DFT results

formula & symmetry & system & method & remark & result & experiment \\
\hline
BaPt & P6_3/mmc & - & r²SCAN+rVV10 & - & total magnetic moment per atom 0.00 μB/atom & - \\
CuAlO2 containing 10^16.6 Mg atoms/cm³, grown at 880 °C, anion richness 1 (0 = anion-poor, 1 = anion-rich) and copper share 1 & - & - & HSE06 defect energies with PBEsol corrections & an upper limit & log₁₀(compensating charge density/cm⁻³) 12 & - \\
Sr3H2(BH4)2F2 & C2/m & - & PBEsol ΔSCF & - & ΔE_Stokes(Ce³⁺) 0.42 eV & - \\
ZrPtSn & F-43m & - & r²SCAN+rVV10 & - & E_form -1.15 eV per atom & - \\
Sc3SnN & Pm-3m & - & r2SCAN & - & E_form -1.29 eV per atom & - \\
AcGaGe & P3m1 & - & r2SCAN & - & average volume per atom 25.9 A^3/atom & - \\
SnS (dopant: Tl, doping density: 10^19.2/cm³, growth: 450 °C at anion share 1) & - & - & r²SCAN & - & log₁₀(p/cm⁻³) 19.94; log₁₀(compensating charge density/cm⁻³) 13.82 & - \\
MgTl & R-3m & non-spin-polarized & r2SCAN & - & E_form 0.01 eV per atom & MgTl (Pm-3m): formation enthalpy = -12 kcal/mol, or -0.26 eV/atom (298 K) \\